DFT results

r²SCAN run on monoclinic Ba4Sb3AsO14 (space group C2/m, #12) finished: density = 6.375 g/cm³, mean distance to the nearest neighbour = 2.049 Å, lattice constant a = 13.05 Å, lattice constant b = 7.627 Å, lattice constant c = 7.895 Å, β of the conventional cell = 126.4 °
HSE06+D3(BJ) run on rhombohedral BiAsSe3 (space group R3m, #160) finished: theoretical smallest direct gap = 0.552 eV, hole mass (harmonic mean over directions) = 0.264 m_e
r²SCAN run on monoclinic Be2Zn2STe3 (space group Pm, #6) finished: theoretical band gap = 1.54 eV
SOGGA run on Sc2InBN4 (space group Pm) finished: volume = 12.1 Å³/atom
HSE run on rhombohedral SrIrCuZn (space group R3m, #160), -1.5% axial strain in the [1-100] direction finished: theoretical band gap = 0.00 eV
GGA-PBEsol run on Ca3GaO (space group Pm-3m), +1.6% biaxial strain in the (001) plane, other dimensions held finished: density of states within about 0.2 eV of the Fermi level = 0.718 states/eV per atom, energy relative to the unstrained cell = 4.067 meV/atom, mean in-plane stress, positive in tension = 1.854 GPa
DFT-LDA run on CaNbO3 (space group Imma) (remark: doubtful: it includes the strain energy of another functional's geometry) finished: formation energy = -3.14 eV/atom
MACE-MPA-0 (machine-learned potential) run on NbTi2C2N (space group P3m1) finished: formation energy = -1.04 eV/atom
SevenNet-l3i5 (machine-learned potential) run on trigonal Eu2O2Se (space group P-3m1, #164) finished: highest zone-centre vibration of the computed cell = 424.4 cm⁻¹
r²SCAN run on tetragonal ZrNiSi2 (space group P4/nmm, #129) finished: formation energy = -0.68 eV/atom
TM run on tetragonal Y2Al (space group I4/mcm, #140) finished: density of states within about 0.2 eV of the Fermi level = 1.502 states/eV per atom
GGA-PBEsol run on hexagonal Ta2ZrN3 (space group P63/mmc, #194), fixed Ta2NbN3 cell finished: density of states within about 0.4 eV of the Fermi level = 0.333 states/eV per atom
TM run on InAl3N3Sb (space group P3m1) (remark: doubtful: it includes the strain energy of another functional's geometry) finished: formation energy = -0.92 eV/atom
r²SCAN run on tetragonal Zn2GeTe4 (space group I-42m, #121), ε = +1.5% along [100], all other strain components zero finished: energy relative to the unstrained cell = 1.035 meV/atom, uniaxial stress, positive in tension = 0.705 GPa
GGA-PBEsol run on hexagonal ZrPtSn (space group P-62m, #189) finished: lowest optical phonon at the zone centre (negative if imaginary) = -62.34 cm⁻¹
r²SCAN run on HfPbGe2O8 (space group C2/m) finished: theoretical smallest direct gap = 1.619 eV
HSE run on Cu2Sn (space group P-3m1), on the lattice of Cu2Al finished: density of states within about 0.2 eV of the Fermi level = 0.245 states/eV per atom
GGA-PBEsol run on AuIrS2 (space group R-3m) finished: lowest optical phonon at the zone centre (negative if imaginary) = 78.48 cm⁻¹, mean electronic relative permittivity = 12.51, long-wavelength refractive index (mean over directions) = 3.537
MACE-MPA-0 (machine-learned potential) run on rhombohedral BeZnSe2 (space group R3m, #160), +1% axial strain in the [0001] direction finished: volume = 20.8 Å³/atom
r2SCAN+rVV10 run on monoclinic Mg3Pd6Ag2Au (space group C2/m, #12), (001) in-plane biaxial strain of +1.6%, no out-of-plane cell relaxation finished: density of states within about 0.4 eV of the Fermi level = 0.341 states/eV per atom
r2SCANh+SOC run on cubic MgZnIn4O8 (space group F-43m, #216), -1.5% axial strain in the [111] direction finished: theoretical band gap = 3.05 eV
rVV10 run on monoclinic Y2In2Se5S (space group Cm, #8), -4.5% axial strain in the [001] direction finished: volume = 28.5 Å³/atom
AM05 run on L12 PtCu3, +2.4% isotropic strain within the (001) plane finished: density of states within about 0.2 eV of the Fermi level = 0.426 states/eV per atom, mean Fermi velocity = 6.147 10⁵ m/s, energy relative to the unstrained cell = 4.951 meV/atom, mean in-plane stress, positive in tension = 2.564 GPa
MS1 run on TaSb2 (space group I4/mmm) finished: volume = 21.0 Å³/atom